DFT results

NiIn2 (Fm-3m, no. 225) / r2SCAN / ΔE_f: -0.19 eV per atom
CaRu(BO3)2 (R-3) / r2SCAN / ΔE_f: -2.34 eV per atom
Ba4PaRu3O12 (Cm) / r2SCAN / ΔE_f: -2.51 eV per atom
BaHfCuAs3 (Cmcm, no. 63) / r2SCAN / ΔE_f: -0.88 eV per atom